Computed values

According to HSE06 on r²SCAN+rVV10 geometries, 2H-MoS2 (P63/mmc) with Sb on 2.08% of the S sites (7.7×10²⁰ cm⁻³) (bulk layered crystal, periodic array of neutral dopants, at the undoped r2SCAN+rVV10 lattice, no spin-orbit coupling) (remark: not checked against measurements) has a calculated bandgap of the undoped material of 1.489 eV.
At the HSE06 on r²SCAN+rVV10 geometries level, 2H-MoS2 (P63/mmc) with I on 2.08% of the S sites (7.7×10²⁰ cm⁻³) (bulk layered crystal, periodic array of neutral dopants, at the undoped r2SCAN+rVV10 lattice, no spin-orbit coupling) (remark: not checked against measurements) shows a calculated bandgap of the undoped material of 1.489 eV.
At the TASK on r²SCAN geometries level, P63mc 4H-SiC with 6.25% Zn occupancy of the Si sublattice (3.0×10²¹ cm⁻³) (periodic array of neutral dopants, site beside 4 C (hexagonal), at the undoped r2SCAN lattice, site symmetry 3m, no spin-orbit coupling) (remark: not checked against measurements) shows a calculated bandgap of the undoped material of 2.955 eV.
At the TASK on r²SCAN geometries level, rutile GeO2:Sn (P42/mnm) with Sn_Ge on 2.08% of Ge sites, 7.5×10²⁰ cm⁻³ (periodic array of neutral dopants, at the undoped r2SCAN lattice, no spin-orbit coupling) (remark: not checked against measurements) shows a calculated bandgap of the undoped material of 3.378 eV and a calculated eigenvalue gap between occupied and empty bands of the doped system on the k-mesh used of 3.429 eV.
According to r²SCAN on r²SCAN+rVV10 geometries, 2H-WSe2:Br (P63/mmc, [Br] = 5.0×10²⁰ cm⁻³, 1.56% of Se sites) (bulk layered crystal, periodic array of neutral dopants, at the undoped r2SCAN+rVV10 lattice, no spin-orbit coupling) (remark: not checked against measurements) has a calculated bandgap of the undoped material of 1.136 eV.
According to TASK on r²SCAN geometries, antimony-doped R3m InGaZnO4 with a dopant concentration of 1.4×10²¹ cm⁻³ (11.1% of the gallium sites) (crystal with Ga and Zn in separate layers, periodic array of neutral dopants, at the undoped r2SCAN lattice, site symmetry m, no spin-orbit coupling) (remark: not checked against measurements) has a calculated bandgap of the undoped material of 2.671 eV.
According to LAK on r²SCAN geometries, Zn2SnO4 (P4122) with 12.5% of the Sn sites occupied by W (1.5×10²¹ cm⁻³) (periodic array of neutral dopants, at the undoped r2SCAN lattice, no spin-orbit coupling) (remark: not checked against measurements) has a calculated bandgap of the undoped material of 2.263 eV.
At the HSE06 on r²SCAN geometries level, P-4m2 InAlP2 with 6.8×10²⁰ Sn atoms/cm³ occupying 6.25% of the In positions (ordered alloy, periodic array of neutral dopants, at the undoped r2SCAN lattice, no spin-orbit coupling) (remark: not checked against measurements) shows a calculated bandgap of the undoped material of 2.267 eV.
At the r²SCAN on r²SCAN+rVV10 geometries level, 2H-MoTe2:As (P63/mmc, [As] = 2.6×10²⁰ cm⁻³, 1% of Te sites) (bulk layered crystal, periodic array of neutral dopants, at the undoped r2SCAN+rVV10 lattice, no spin-orbit coupling) (remark: not checked against measurements) shows a calculated bandgap of the undoped material of 0.879 eV.
According to HSE06 on r²SCAN geometries, 4H-SiC (P63mc) with O on 1.56% of the Si sites (7.6×10²⁰ cm⁻³) (periodic array of neutral dopants, site beside 4 C (hexagonal), at the undoped r2SCAN lattice, site symmetry m, no spin-orbit coupling) (remark: not checked against measurements) has a calculated bandgap of the undoped material of 3.136 eV.
At the TASK on r²SCAN geometries level, Al:CdS in the wurtzite (P6₃mc) phase at [Al] = 1.2×10²¹ cm⁻³ (6.25% of the Cd sites) (periodic array of neutral dopants, at the undoped r2SCAN+rVV10 lattice, no spin-orbit coupling) (remark: not checked against measurements) shows a calculated bandgap of the undoped material of 2.784 eV.
At the HSE06 on r²SCAN geometries level, Si (Fd-3m) substitutionally doped with 1.5×10²¹ cm⁻³ Se (3.12 at.%) (periodic array of neutral dopants, at the undoped r2SCAN lattice, no spin-orbit coupling) (remark: not checked against measurements) shows a calculated bandgap of the undoped material of 1.142 eV.
According to DFT (r2SCAN), AlN (P63mc) with O on 1.39% of the N sites (6.7×10²⁰ cm⁻³) (periodic array of neutral dopants, at the undoped r2SCAN lattice, no spin-orbit coupling) (remark: not checked against measurements) has a calculated bandgap of the undoped material of 4.882 eV.
According to TASK on r²SCAN geometries, GaSb (F-43m) at 6.25% Ge occupancy of the Ga site (1.1×10²¹ Ge atoms per cm³) (periodic array of neutral dopants, at the undoped r2SCAN+rVV10 lattice, no spin-orbit coupling) (remark: not checked against measurements) has a calculated bandgap of the undoped material of 0.889 eV.
According to HSE06 on r²SCAN geometries, Si (Fd-3m) substitutionally doped with 1.5×10²¹ cm⁻³ V (3.12 at.%) (periodic array of neutral dopants, at the undoped r2SCAN lattice, no spin-orbit coupling) (remark: not checked against measurements) has a calculated bandgap of the undoped material of 1.142 eV.